Calculated properties

| formula | space group | system | theory | remark | result |
|---|---|---|---|---|---|
| HfO2 | Pca21 | Mo migration by the interstitial mechanism, path: the lowest for long-range travel along one line, charge +2 | DFT-HSE06 | a change of spin could lower the barrier; a rival form or path lies close; not checked against measurements | migration volume (positive if pressure raises the barrier) 0.5 Å³; strain derivative of the migration barrier for biaxial strain in the (001) plane (tensile positive) 67 meV/%; dE_m/dε (uniaxial stress ∥ [100], tensile ε > 0) 3 meV/% |
| m-ZrO<sub>2</sub> | - | interstitial Ge (Ge<sub>i</sub>) diffusion, path: the lowest for long-range travel within one plane, charge +4 | DFT-HSE06 | a rival form or path lies close; not checked against measurements | migration volume (positive if pressure raises the barrier) -0.4 Å³; strain derivative of the migration barrier for biaxial strain in the (001) plane (tensile positive) -96 meV/%; dE_m/dε (uniaxial stress ∥ [100], tensile ε > 0) 99 meV/% |
| Ge | - | interstitial Mg (Mg<sub>i</sub>) diffusion, path: the lowest for long-range travel, charge +2 | DFT-PBEsol | the same calculation in r2SCAN missed its lab check | migration volume (positive if pressure raises the barrier) 5.1 Å³; strain derivative of the migration barrier for biaxial strain in the (001) plane (tensile positive) -25 meV/%; minimum strain derivative of the migration barrier over orientations, uniaxial stress along [110] (tensile strain positive) -29 meV/%; highest change in migration barrier per unit tensile strain over all orientations, uniaxial stress along [110] 4 meV/% |
| InGaZnO4 | P2/m | Pt migration by the interstitial mechanism, with its cations ordered, path: the lowest for long-range travel along one line, charge +2 | DFT-HSE06 | a rival form or path lies close; not checked against measurements | migration volume (positive if pressure raises the barrier) 2.2 Å³; strain derivative of the migration barrier for biaxial strain in the (001) plane (tensile positive) 46 meV/%; dE_m/dε (uniaxial stress ∥ [100], tensile ε > 0) -17 meV/% |
| Cu | Fm-3m | Mg migration by the vacancy mechanism, path: the lowest for long-range travel, on Cu's site, paired with a vacancy of Cu | DFT-r2SCAN | the same calculation in PBEsol missed its lab check | migration volume (positive if pressure raises the barrier) 1.7 Å³; biaxial strain sensitivity of the activation energy for migration, (111) plane, tension positive, signed minimum over orientations -28 meV/%; strain derivative of the migration barrier for biaxial strain in the (111) plane (tensile positive), maximum over orientations -16 meV/%; minimum strain derivative of the migration barrier over orientations, uniaxial stress along [100] (tensile strain positive) -63 meV/%; highest change in migration barrier per unit tensile strain over all orientations, uniaxial stress along [100] 39 meV/% |
| MnP-type NiSi | - | vacancy-mediated Pt diffusion on the Ni sublattice, path: the lowest for long-range travel along one line | DFT-PBEsol | a rival form or path lies close; not checked against measurements | migration volume (positive if pressure raises the barrier) 3.1 Å³; strain derivative of the migration barrier for biaxial strain in the (001) plane (tensile positive) -18 meV/%; dE_m/dε (uniaxial stress ∥ [100], tensile ε > 0) 22 meV/% |
| monoclinic ordered Hf<sub>0.5</sub>Zr<sub>0.5</sub>O<sub>2</sub> | Pc, No. 7 | interstitial N (N<sub>i</sub>) diffusion, an ordered alloy, path: the lowest for long-range travel along one line, charge -3 | DFT-HSE06 | a rival form or path lies close; not checked against measurements | migration volume (positive if pressure raises the barrier) -3.5 Å³; strain derivative of the migration barrier for biaxial strain in the (001) plane (tensile positive) 155 meV/%; dE_m/dε (uniaxial stress ∥ [100], tensile ε > 0) 80 meV/% |
| InP | - | vacancy-mediated As diffusion on the P sublattice, path: the lowest for long-range travel, charge +1 | DFT-r2SCAN | a rival form or path lies close; this method missed its lab check | migration volume (positive if pressure raises the barrier) 9.8 Å³; biaxial strain sensitivity of the activation energy for migration, (001) plane, tension positive, signed minimum over orientations -149 meV/%; strain derivative of the migration barrier for biaxial strain in the (001) plane (tensile positive), maximum over orientations 131 meV/%; minimum strain derivative of the migration barrier over orientations, uniaxial stress along [110] (tensile strain positive) -108 meV/%; highest change in migration barrier per unit tensile strain over all orientations, uniaxial stress along [110] 71 meV/% |
| hcp Co | P6<sub>3</sub>/mmc, No. 194 | interstitial H (H<sub>i</sub>) diffusion, path: the lowest for long-range travel | RPBE | a rival form or path lies close; this method missed its lab check | migration volume (positive if pressure raises the barrier) 1.2 Å³; strain derivative of the migration barrier for biaxial strain in the (001) plane (tensile positive) -5 meV/%; minimum strain derivative of the migration barrier over orientations, uniaxial stress along [100] (tensile strain positive) -16 meV/%; highest change in migration barrier per unit tensile strain over all orientations, uniaxial stress along [100] 6 meV/% |
| cubic Y<sub>2</sub>O<sub>3</sub> | - | interstitial Cl (Cl<sub>i</sub>) diffusion, path: the lowest for long-range travel, charge -1 | DFT-HSE06 | a rival form or path lies close; not checked against measurements | migration volume (positive if pressure raises the barrier) 2.2 Å³; biaxial strain sensitivity of the activation energy for migration, (001) plane, tension positive, signed minimum over orientations -63 meV/%; strain derivative of the migration barrier for biaxial strain in the (001) plane (tensile positive), maximum over orientations 54 meV/%; minimum strain derivative of the migration barrier over orientations, uniaxial stress along [110] (tensile strain positive) -57 meV/%; highest change in migration barrier per unit tensile strain over all orientations, uniaxial stress along [110] 46 meV/% |
| TiN | - | vacancy-mediated Re diffusion on the Ti sublattice, path: the lowest for long-range travel | DFT-PBEsol | a rival form or path lies close; not checked against measurements | migration volume (positive if pressure raises the barrier) 6.9 Å³; biaxial strain sensitivity of the activation energy for migration, (001) plane, tension positive, signed minimum over orientations -378 meV/%; strain derivative of the migration barrier for biaxial strain in the (001) plane (tensile positive), maximum over orientations -123 meV/%; minimum strain derivative of the migration barrier over orientations, uniaxial stress along [100] (tensile strain positive) -157 meV/%; highest change in migration barrier per unit tensile strain over all orientations, uniaxial stress along [100] 55 meV/% |
| body-centered cubic Ta | - | vacancy-mediated Mg diffusion on the Ta sublattice, path: the lowest for long-range travel | DFT-PBEsol | a rival form or path lies close; this method missed its lab check | migration volume (positive if pressure raises the barrier) 0.4 Å³; biaxial strain sensitivity of the activation energy for migration, (110) plane, tension positive, signed minimum over orientations -59 meV/%; strain derivative of the migration barrier for biaxial strain in the (110) plane (tensile positive), maximum over orientations 56 meV/%; minimum strain derivative of the migration barrier over orientations, uniaxial stress along [100] (tensile strain positive) -4 meV/%; highest change in migration barrier per unit tensile strain over all orientations, uniaxial stress along [100] 3 meV/% |
| theta-Al2O3 | C2/m | F migration by the vacancy mechanism, path: the lowest for long-range travel along one line, on O's site, paired with a vacancy of O, charge +3 | DFT-HSE06 | the pair may not be bound; a rival form or path lies close; not checked against measurements | migration volume (positive if pressure raises the barrier) 1.6 Å³; strain derivative of the migration barrier for biaxial strain in the (001) plane (tensile positive) -19 meV/%; dE_m/dε (uniaxial stress ∥ [100], tensile ε > 0) 107 meV/% |
| zinc-blende SiGe | F-43m | Br migration by the interstitial mechanism, an ordered alloy, path: the lowest for long-range travel, charge -1 | DFT-r2SCAN | a rival form or path lies close; not checked against measurements | migration volume (positive if pressure raises the barrier) 2.0 Å³; biaxial strain sensitivity of the activation energy for migration, (001) plane, tension positive, signed minimum over orientations -49 meV/%; strain derivative of the migration barrier for biaxial strain in the (001) plane (tensile positive), maximum over orientations 55 meV/%; minimum strain derivative of the migration barrier over orientations, uniaxial stress along [110] (tensile strain positive) -53 meV/%; highest change in migration barrier per unit tensile strain over all orientations, uniaxial stress along [110] 91 meV/% |
| Ir | - | vacancy-mediated Cu diffusion on the Ir sublattice, path: the lowest for long-range travel | DFT-PBEsol | a rival form or path lies close; this method missed its lab check | migration volume (positive if pressure raises the barrier) 2.1 Å³; biaxial strain sensitivity of the activation energy for migration, (111) plane, tension positive, signed minimum over orientations -122 meV/%; strain derivative of the migration barrier for biaxial strain in the (111) plane (tensile positive), maximum over orientations -51 meV/%; minimum strain derivative of the migration barrier over orientations, uniaxial stress along [100] (tensile strain positive) -142 meV/%; highest change in migration barrier per unit tensile strain over all orientations, uniaxial stress along [100] 39 meV/% |
| Mo | - | vacancy-mediated Sn diffusion on the Mo sublattice, path: the lowest for long-range travel | DFT-PBEsol | this method missed its lab check | migration volume (positive if pressure raises the barrier) 0.2 Å³; biaxial strain sensitivity of the activation energy for migration, (110) plane, tension positive, signed minimum over orientations -54 meV/%; strain derivative of the migration barrier for biaxial strain in the (110) plane (tensile positive), maximum over orientations 65 meV/%; minimum strain derivative of the migration barrier over orientations, uniaxial stress along [100] (tensile strain positive) -8 meV/%; highest change in migration barrier per unit tensile strain over all orientations, uniaxial stress along [100] 11 meV/% |
| anatase TiO2 | I41/amd | Cl migration by the interstitial mechanism, path: the lowest for long-range travel within one plane, charge +1 | DFT-HSE06 | a rival form or path lies close; a loosely converged saddle; not checked against measurements | migration volume (positive if pressure raises the barrier) 4.0 Å³; strain derivative of the migration barrier for biaxial strain in the (001) plane (tensile positive) 5 meV/%; minimum strain derivative of the migration barrier over orientations, uniaxial stress along [100] (tensile strain positive) -149 meV/%; highest change in migration barrier per unit tensile strain over all orientations, uniaxial stress along [100] 153 meV/% |
| alpha-quartz GeO<sub>2</sub> | P3<sub>1</sub>21, No. 152 | vacancy-mediated Cl diffusion on the O sublattice, path: the lowest for long-range travel along one line, charge +1 | DFT-r2SCAN | a rival form or path lies close; not checked against measurements | migration volume (positive if pressure raises the barrier) -0.7 Å³; strain derivative of the migration barrier for biaxial strain in the (001) plane (tensile positive) -17 meV/%; minimum strain derivative of the migration barrier over orientations, uniaxial stress along [100] (tensile strain positive) -13 meV/%; highest change in migration barrier per unit tensile strain over all orientations, uniaxial stress along [100] 9 meV/% |
| GaN | - | vacancy-mediated Sn diffusion on the Ga sublattice, path: the lowest for long-range travel within one plane, charge -2 | DFT-HSE06 | a rival form or path lies close; not checked against measurements | migration volume (positive if pressure raises the barrier) 1.2 Å³; strain derivative of the migration barrier for biaxial strain in the (001) plane (tensile positive) -36 meV/%; minimum strain derivative of the migration barrier over orientations, uniaxial stress along [100] (tensile strain positive) -36 meV/%; highest change in migration barrier per unit tensile strain over all orientations, uniaxial stress along [100] 2 meV/% |
| cubic BAs | F-43m, No. 216 | interstitial F (F<sub>i</sub>) diffusion, path: the lowest for long-range travel, charge -1 | DFT-PBEsol | a rival form or path lies close; not checked against measurements | migration volume (positive if pressure raises the barrier) 2.7 Å³; biaxial strain sensitivity of the activation energy for migration, (001) plane, tension positive, signed minimum over orientations -68 meV/%; strain derivative of the migration barrier for biaxial strain in the (001) plane (tensile positive), maximum over orientations 31 meV/%; minimum strain derivative of the migration barrier over orientations, uniaxial stress along [110] (tensile strain positive) -135 meV/%; highest change in migration barrier per unit tensile strain over all orientations, uniaxial stress along [110] 68 meV/% |
| hcp Ru | P63/mmc | C migration by the interstitial mechanism, path: the lowest for long-range travel along one line | DFT-PBEsol | a rival form or path lies close; this method missed its lab check | migration volume (positive if pressure raises the barrier) 2.1 Å³; strain derivative of the migration barrier for biaxial strain in the (001) plane (tensile positive) -275 meV/%; dE_m/dε (uniaxial stress ∥ [100], tensile ε > 0) -101 meV/% |
| Si2N2O | Cmc21 | Ru migration by the interstitial mechanism, path: the lowest for long-range travel along one line, charge +1 | DFT-r2SCAN | a rival form or path lies close; not checked against measurements | migration volume (positive if pressure raises the barrier) 6.4 Å³ |
| 4H-SiC | - | vacancy-mediated Sn diffusion on the Si sublattice, path: the lowest for long-range travel within one plane, charge 0 | DFT-HSE06 | a rival form or path lies close; not checked against measurements | migration volume (positive if pressure raises the barrier) 12.0 Å³ |
| wurtzite BeO | - | vacancy-mediated N diffusion on the O sublattice, path: the lowest for long-range travel within one plane, charge +1 | DFT-PBEsol | a rival form or path lies close; not checked against measurements | migration volume (positive if pressure raises the barrier) 0.8 Å³; strain derivative of the migration barrier for biaxial strain in the (001) plane (tensile positive) 25 meV/%; minimum strain derivative of the migration barrier over orientations, uniaxial stress along [100] (tensile strain positive) -35 meV/%; highest change in migration barrier per unit tensile strain over all orientations, uniaxial stress along [100] 99 meV/% |
| hexagonal La<sub>2</sub>O<sub>3</sub> | P-3m1, No. 164 | interstitial Co (Co<sub>i</sub>) diffusion, path: the lowest for long-range travel within one plane, charge 0 | DFT-HSE06 | a rival form or path lies close; not checked against measurements | migration volume (positive if pressure raises the barrier) -4.5 Å³ |
| W | - | interstitial N (N<sub>i</sub>) diffusion, path: the lowest for long-range travel | DFT-PBEsol | this method missed its lab check | migration volume (positive if pressure raises the barrier) 1.6 Å³; biaxial strain sensitivity of the activation energy for migration, (110) plane, tension positive, signed minimum over orientations -59 meV/%; strain derivative of the migration barrier for biaxial strain in the (110) plane (tensile positive), maximum over orientations 8 meV/%; minimum strain derivative of the migration barrier over orientations, uniaxial stress along [100] (tensile strain positive) -45 meV/%; highest change in migration barrier per unit tensile strain over all orientations, uniaxial stress along [100] 48 meV/% |
| cubic diamond (C) | - | interstitial Ga (Ga<sub>i</sub>) diffusion, path: the lowest for long-range travel along one line, charge +1 | DFT-PBEsol | a rival form or path lies close; the same calculation in r2SCAN missed its lab check | migration volume (positive if pressure raises the barrier) -0.3 Å³; biaxial strain sensitivity of the activation energy for migration, (001) plane, tension positive, signed minimum over orientations -79 meV/%; strain derivative of the migration barrier for biaxial strain in the (001) plane (tensile positive), maximum over orientations 61 meV/%; minimum strain derivative of the migration barrier over orientations, uniaxial stress along [110] (tensile strain positive) -454 meV/%; highest change in migration barrier per unit tensile strain over all orientations, uniaxial stress along [110] 376 meV/% |
| Si | - | vacancy-mediated As diffusion on the Si sublattice, path: the lowest for long-range travel, charge -1 | DFT-PBEsol | a change of spin could lower the barrier; the same calculation in r2SCAN missed its lab check | migration volume (positive if pressure raises the barrier) -7.9 Å³; biaxial strain sensitivity of the activation energy for migration, (001) plane, tension positive, signed minimum over orientations 27 meV/%; strain derivative of the migration barrier for biaxial strain in the (001) plane (tensile positive), maximum over orientations 96 meV/%; minimum strain derivative of the migration barrier over orientations, uniaxial stress along [110] (tensile strain positive) -42 meV/%; highest change in migration barrier per unit tensile strain over all orientations, uniaxial stress along [110] 67 meV/% |
| α-quartz SiO<sub>2</sub> | - | vacancy-mediated S diffusion on the O sublattice, path: the lowest for long-range travel along one line, charge 0 | DFT-r2SCAN | a rival form or path lies close; not checked against measurements | migration volume (positive if pressure raises the barrier) -0.4 Å³; strain derivative of the migration barrier for biaxial strain in the (001) plane (tensile positive) 34 meV/%; minimum strain derivative of the migration barrier over orientations, uniaxial stress along [100] (tensile strain positive) -48 meV/%; highest change in migration barrier per unit tensile strain over all orientations, uniaxial stress along [100] 105 meV/% |
| Nb | - | migration of the Nb vacancy, path: a nearest-neighbour hop | RPBE | an unconfirmed saddle; the same calculation in PBEsol missed its lab check | migration volume (positive if pressure raises the barrier) 0.0 Å³; biaxial strain sensitivity of the activation energy for migration, (110) plane, tension positive, signed minimum over orientations -71 meV/%; strain derivative of the migration barrier for biaxial strain in the (110) plane (tensile positive), maximum over orientations 70 meV/%; dE_m/dε (uniaxial stress ∥ [100], tensile ε > 0) 0 meV/% |
| zircon-type HfSiO<sub>4</sub> | - | interstitial Sn (Sn<sub>i</sub>) diffusion, path: the lowest for long-range travel along one line, charge +4 | DFT-PBEsol | a rival form or path lies close; not checked against measurements | migration volume (positive if pressure raises the barrier) 1.3 Å³; strain derivative of the migration barrier for biaxial strain in the (001) plane (tensile positive) -181 meV/%; minimum strain derivative of the migration barrier over orientations, uniaxial stress along [100] (tensile strain positive) -146 meV/%; highest change in migration barrier per unit tensile strain over all orientations, uniaxial stress along [100] -24 meV/% |
| fluorite-type CoSi<sub>2</sub> | - | vacancy-mediated Cu diffusion on the Co sublattice, path: the lowest for long-range travel | DFT-r2SCAN | a rival form or path lies close; not checked against measurements | migration volume (positive if pressure raises the barrier) 4.4 Å³; biaxial strain sensitivity of the activation energy for migration, (001) plane, tension positive, signed minimum over orientations -80 meV/%; strain derivative of the migration barrier for biaxial strain in the (001) plane (tensile positive), maximum over orientations -10 meV/%; minimum strain derivative of the migration barrier over orientations, uniaxial stress along [100] (tensile strain positive) -34 meV/%; highest change in migration barrier per unit tensile strain over all orientations, uniaxial stress along [100] 10 meV/% |